Calculated properties

DD-RSH-CAM run on C7H6N4S [P-1, #2], at 1 GPa finished: calculated E_gap = 4.09 eV